{"compound": "rhombohedral Ba8Sr6Ir", "space_group": "R-3, #148", "system": "lanthanum dopant on a barium site (12-fold site), substitution level 1/16", "method": "PET-OMat-S (machine-learned potential)", "energy of substitution [eV]": 0.80}
{"compound": "tetragonal MgCu2SnTe4", "space_group": "I-42m, #121", "system": "gallium dopant on a tin site, substitution level 1/4", "method": "DFT-PBEsol", "energy of substitution [eV]": -0.33}
{"compound": "trigonal Sc3Ir2Ga3", "space_group": "P31m, #157", "system": "lanthanum dopant on a scandium site, substitution level 1/9", "method": "DFT-HSE06", "energy of substitution [eV]": 0.22}
{"compound": "orthorhombic BaCu3InS4", "space_group": "Ama2, #40", "system": "zinc dopant on an indium site, substitution level 1/4", "method": "r2SCAN+SOC", "remark": "doubtful: it includes the strain energy of another functional's geometry", "energy of substitution [eV]": 0.09}